compound & space group & system & functional & density of states within about 0.2 eV of the Fermi level [states/eV per atom] & mean Fermi velocity [10⁵ m/s] & energy relative to the unstrained cell [meV/atom] & mean in-plane stress, positive in tension [GPa] \\
\hline
rock-salt yttrium monoselenide & #225 & -2% biaxial strain in the (001) plane & GGA-PBEsol & 0.464 & 8.772 & 15.16 & -5.398 \\